AlN2V3 in P63/mmc / DFT (LDA) (remark: doubtful: it includes the strain energy of another functional's geometry) / E_form -1.14 eV atom⁻¹
AsIn6N5 in P31m / hybrid DFT (HSE06) / calculated direct band gap 0.434 eV / harmonic average of the effective mass of holes over crystal directions 0.149 m_0
MoAl5 in R-3c / hybrid DFT (HSE06) / calculated bandgap energy 0.00 eV
Mo3Se7TaTe in P3m1 / r2SCAN+D3(BJ) / E_form -0.72 eV atom⁻¹